We ran HSE12+SOC on tetragonal Cu5InP (space group No. 123) and found that its theoretical band gap is 0.00 eV.